Calculated properties

CaCoRhGe2 [I-4m2] was studied in r2SCAN, where its mean Bader charge (Ca) equals 1.41 e, its mean Bader charge (Co) equals -0.12 e, its mean Bader charge (Rh) equals -0.75 e and its mean Bader charge (Ge) equals -0.27 e.
Li6HfZr2N6 [P-31m] was studied in r2SCAN, where its mean Bader charge (Li) equals 0.85 e, its mean Bader charge (Hf) equals 2.35 e, its mean Bader charge (Zr) equals 2.31 e and its mean Bader charge (N) equals -2.01 e.
Zr3Pt4 [R-3] was studied in r2SCAN, where its mean Bader charge (Zr) equals 1.85 e and its mean Bader charge (Pt) equals -1.39 e.
Within r2SCAN+U+rVV10, TlMnIBr2 [P21/m] is found to have a mean Bader charge (Tl) of 0.68 e, a mean Bader charge (Mn) of 1.29 e, a mean Bader charge (I) of -0.59 e and a mean Bader charge (Br) of -0.69 e.
Cm(OH)2Cl [P21/m] was studied in r2SCAN, where its mean Bader charge (Cm) equals 2.19 e, its mean Bader charge (O) equals -1.29 e, its mean Bader charge (H) equals 0.58 e and its mean Bader charge (Cl) equals -0.76 e.
bismuth trioxide (Bi2O3) [R-3c] was studied in r2SCAN, where its mean Bader charge (Bi) equals 1.89 e and its mean Bader charge (O) equals -1.26 e.
Ti4Mn3Cu [P4/mmm] was studied in r2SCAN, where its mean Bader charge (Ti) equals 1.15 e, its mean Bader charge (Mn) equals -1.15 e and its mean Bader charge (Cu) equals -1.12 e.
Na2YScS4 [P2/m] was studied in r2SCAN, where its mean Bader charge (Na) equals 0.87 e, its mean Bader charge (Y) equals 2.02 e, its mean Bader charge (Sc) equals 1.90 e and its mean Bader charge (S) equals -1.41 e.